{"compound": "Mg2C", "space_group": "Fm-3m", "system": "Nb substituting for Mg, 1 in 32", "method": "r2SCAN+D3(BJ)", "remark": "doubtful: the moment doesn't fit the electron count, so bands are partly filled on this k-mesh", "net spin magnetisation per cell [μ_B]": 2.778, "maximum site-projected spin moment [μ_B]": 0.966}